DFT results

When B5N2P2As (I-4m2, tetragonal) (under uniaxial strain of -3% in the [001] direction) is calculated with PBEsol, the volume is 9 Å³ per atom.
We ran PBEsol+D3(BJ) on B1 calcium telluride ((001) biaxial strain, ε = -1.2%) and found that its energy relative to the unstrained cell is 3.674 meV/atom and its mean in-plane stress, positive in tension is -1.554 GPa.